At the RPBE on rescaled rev-vdW-DF2 geometries level, the Al3Sc(111) slab with one O atom substituted at the Sc site 0.2 Å below its Al/Sc-terminated surface (O does not stay on-site when relaxed) (remark: the same calculation in rev-vdW-DF2 missed its lab check on pure metals; metastable, as a structure with a displaced host atom lies lower) shows a formation energy of substitutional O on the Sc site relative to H2O(g) − H2(g) and Sc(s) of 0.91 eV and an energy of segregation from the corresponding site 4.9 Å deep to this site (negative if favorable) of -1.14 eV.

At the r2SCAN+rVV10 on rescaled rev-vdW-DF2 geometries level, the N_Ti defect 4.7 Å beneath the Si-terminated (111) surface of C54-TiSi2 (a < b < c setting, N relaxes off-site) (remark: the same calculation in rev-vdW-DF2 missed its lab check on pure metals; the clean surface is partly reconstructed) shows a substitution energy of N for Ti (N referenced to gas-phase NH3 minus 3/2 H2, Ti to solid Ti) of 4.58 eV.

At the r2SCAN+rVV10 on rescaled rev-vdW-DF2 geometries level, rhodium incorporated at one Al lattice site 2.3 Å beneath the Al-terminated (001) surface of CuAl2 (θ) (remark: the same calculation in rev-vdW-DF2 missed its lab check on pure metals) shows a substitution energy E_sub (Rh on the Al site, elemental solid reference states) of -0.96 eV and an energy of segregation from the corresponding site 4.7 Å deep to this site (negative if favorable) of 0.00 eV.

At the rev-vdW-DF2 level, P substituting for one Zr atom at a depth of 4.6 Å in Si-terminated ZrSi2(021) (axes c < a < b, P relaxes off the site) (remark: this method missed its lab check on pure metals; metastable, as a structure with a displaced host atom lies lower) shows a substitution energy of P for Zr (P referenced to gas-phase PH3 minus 3/2 H2, Zr to solid Zr) of 3.73 eV.

According to RPBE on rescaled rev-vdW-DF2 geometries, one Ga atom filling a single Al vacancy 4.2 Å beneath the Al/Ru-terminated (110) facet of RuAl (remark: the same calculation in rev-vdW-DF2 missed its lab check on pure metals) has a substitution energy of Ga for Al (Ga referenced to gas-phase GaH3 minus 3/2 H2, Al to solid Al) of -0.41 eV.

At the RPBE on rescaled rev-vdW-DF2 geometries level, a substitutional gallium impurity on a host site 0.7 Å below the stepped (321) face of molybdenum (remark: the same calculation in rev-vdW-DF2 missed its lab check on pure metals) shows a substitution energy of Ga for Mo (Ga referenced to gas-phase GaH3 minus 3/2 H2, Mo to solid Mo) of -2.34 eV and an energy of segregation from the corresponding site 4.0 Å deep to this site (negative if favorable) of -1.18 eV.

At the BEEF-vdW on rescaled rev-vdW-DF2 geometries level, the P_W defect 4.6 Å below the W(100) surface (remark: the same calculation in rev-vdW-DF2 missed its lab check on pure metals) shows a substitution energy of P for W (P referenced to gas-phase PH3 minus 3/2 H2, W to solid W) of 1.69 eV.

According to rev-vdW-DF2, P in place of one Co atom 4.0 Å below the ferromagnetic Co(0001) surface (remark: this method missed its lab check on pure metals) has a formation energy of substitutional P on the Co site relative to PH3(g) − 3/2 H2(g) and ferromagnetic Co(s) of -0.88 eV.

According to BEEF-vdW on rescaled rev-vdW-DF2 geometries, the Hf_Rh defect 2.2 Å below the Rh(111) surface (remark: the same calculation in rev-vdW-DF2 missed its lab check on pure metals) has a substitution energy E_sub (Hf on the Rh site, elemental solid reference states) of -3.00 eV and an energy of segregation from the corresponding site 4.3 Å deep to this site (negative if favorable) of -0.55 eV.

According to BEEF-vdW on rescaled rev-vdW-DF2 geometries, Br substituting for one Nb atom at a depth of 4.1 Å in Si-terminated NbSi2(10-12) (Br does not stay on-site when relaxed) (remark: the same calculation in rev-vdW-DF2 missed its lab check on pure metals; a host atom moved far off its site) has a reaction energy for substituting Br for Nb, consuming HBr(g) and yielding ½ H2(g) and Nb(s) of 6.14 eV.

At the rev-vdW-DF2 level, niobium incorporated at one Si lattice site 4.4 Å beneath the Si-terminated (112) surface of MoSi2 (tetragonal) (remark: this method missed its lab check on pure metals) shows a substitution energy E_sub (Nb on the Si site, elemental solid reference states) of 1.55 eV.

At the rev-vdW-DF2 level, C-doped stepped Ru(10-15) (one substitutional dopant in the top plane) (C does not stay on-site when relaxed) (remark: this method missed its lab check on pure metals) shows a substitutional defect formation energy (μ_C from gaseous CH4 minus 2 H2, μ_Ru from bulk solid Ru) of 1.98 eV and an energy of segregation from the corresponding site 3.9 Å deep to this site (negative if favorable) of -2.30 eV.

At the RPBE on rescaled rev-vdW-DF2 geometries level, one Mo atom replacing one Sc atom 2.6 Å under the Sc-terminated (010) face of ScSi (axes c < a < b) (remark: the same calculation in rev-vdW-DF2 missed its lab check on pure metals; run without spin, though it may be magnetic) shows a substitution energy E_sub (Mo on the Sc site, elemental solid reference states) of 1.61 eV.

At the BEEF-vdW on rescaled rev-vdW-DF2 geometries level, Sb in place of one Ti atom 1.3 Å below the Al-terminated Al3Ti(110) surface (Sb relaxes off the site) (remark: the same calculation in rev-vdW-DF2 missed its lab check on pure metals) shows a substitution energy of Sb for Ti (Sb referenced to gas-phase SbH3 minus 3/2 H2, Ti to solid Ti) of 0.43 eV and an energy of segregation from the corresponding site 4.0 Å deep to this site (negative if favorable) of -0.76 eV.

According to rev-vdW-DF2, a single P-for-Al substitution in the surface plane of NiAl(110) with mixed Al/Ni termination (remark: this method missed its lab check on pure metals) has a substitution energy of P for Al (P referenced to gas-phase PH3 minus 3/2 H2, Al to solid Al) of -0.11 eV and an energy of segregation from the corresponding site 4.2 Å deep to this site (negative if favorable) of -0.96 eV.

At the r2SCAN meta-GGA level, substitutional Al on the W site in amorphous W39Si23N38 (site average) (remark: not checked against measurements; a learned potential made the glass) shows a formation energy of the substitutional atom, bulk Al and W references of -0.47 eV.